{"compound": "Cl at the Σ5 (310)[001] symmetric tilt grain boundary in bcc W", "system": "substituting for W, 6.3 solute atoms per nm²", "method": "r2SCAN", "remark": "the solute changed the boundary's structure", "smallest distance between an chlorine atom and any tungsten atom [Å]": 2.42, "Bader charge of the Cl solute [e]": -0.77, "extra boundary-normal displacement of the grains compared with the clean boundary (positive = expansion) [Å]": 0.15}
{"compound": "beta-Ga2O3", "system": "substitutional Li impurity at the Ga site (Li(Ga)), charge +1, spin 3/2, on the Ga site with 4 O at a mean 1.84 Å, about Cs symmetry, nucleus: Ga with 4 O at 1.82 to 1.89 Å, 3.54 Å from the atom with the most spin, mean of 2 alike", "method": "PBEsol on HSE06 geometries", "remark": "the ground state is unsure; the sign means little, as η is near 1", "CQ(⁶⁹Ga) [MHz]": -20.3}
{"compound": "H elimination from adsorbed Zr(CH3)2 to adsorbed Zr(CH2)(CH3) on Si-terminated ZrSi2(021) (lattice axes c < a < b)", "method": "harmonic transition-state theory on r²SCAN+rVV10//rev-vdW-DF2", "remark": "the same calculation in rev-vdW-DF2 missed its lab check on barriers", "log10 of the forward rate coefficient in s⁻¹ at 200 °C": 5.1, "log10 of the forward rate coefficient in s⁻¹ at 300 °C": 6.3, "log10 of the forward rate coefficient in s⁻¹ at 400 °C": 7.2, "log10 of the reverse rate constant in s⁻¹ at 300 °C, per site at unit coverages": -1.5}
{"compound": "baddeleyite-type HfO2", "system": "Mg-vacancy pair (Mg(Hf)–Va(O)), 3-fold Hf-coordinated O site, mean distance 2.08 Å, total magnetic moment 1 μB for q = +1 and 0 μB for q = 0", "method": "DD-r²SCAN", "remark": "one charge is never the lowest (negative U); from an extrapolated curve; such values missed their lab check", "Franck–Condon energy EFC in final charge state +1, from the ground-state geometry of initial charge state 0 [eV]": 1.38, "Huang–Rhys S of the final charge state +1 after a vertical transition at the geometry of charge state 0": 41}
{"compound": "InAlP2 (P-4m2) with a substitutional Mg concentration of 3.4×10²⁰/cm³ (3.12% of Al lattice sites)", "system": "ordered alloy host, periodically repeated neutral impurities of -42m point symmetry, r2SCAN lattice of the dopant-free host", "method": "r2SCAN", "remark": "not checked against measurements", "average Mg nearest-neighbor distance [Å]": 2.503, "off-site displacement of the magnesium atom [Å]": 0.00, "average nearest-neighbor distance of the replaced atom in the undoped crystal [Å]": 2.389}
{"compound": "hcp-Ru Σ7 (0001) twist GB with P at the boundary", "system": "sitting substitutionally on Ru positions, solute excess counted as 2.26 solute atoms per nm²", "method": "r²SCAN + Landauer transport", "remark": "this method missed its lab check on pure metals' clean boundaries; may not be converged", "ΔRA relative to the clean boundary [fΩ m²]": 0.019, "area-normalized resistance [fΩ m²]": 0.646, "average probability of electron reflection [%]": 52.1, "Landauer conductance per unit area [×10¹⁵ S/m²]": 0.8072}
{"compound": "In-Ga-O in the amorphous phase (In:Ga at. ratio 2:1)", "system": "O atom (neighbours Ga at 2.07 Å (which has 5 O), In at 2.15 Å (6 O), In at 2.23 Å (5 O), In at 2.30 Å (6 O)), defect-free, melt-quenched sample 5, broadened by 1 eV, energy scale aligned to the experimental peak of ZnO", "method": "LAK with a full core hole on r²SCAN geometries", "remark": "not checked against measurements; a learned potential made the glass", "absolute height of the 1st of 2 peaks in the oxygen K-edge absorption spectrum [Mb]": 1.36, "peak absorption cross section at the oxygen K edge (2nd peak out of 2) [Mb]": 0.56}
{"compound": "transition state of the gas-phase protolysis Rh(CH2CHCHCH2)Cp + CH3SH → Rh(CH2CHCHCH2)(CH3S) + CpH", "system": "singlet reaction channel", "method": "ωB97X-D3(BJ)", "Rh···C separation in the bond undergoing cleavage [Å]": 2.39, "Rh-C Mayer bond order (breaking bond)": 0.69, "H···S separation in the bond undergoing cleavage [Å]": 1.70, "H-S Mayer bond order (breaking bond)": 0.42, "bond-forming Rh···S distance [Å]": 2.32, "MBO of the forming Rh–S bond": 0.72}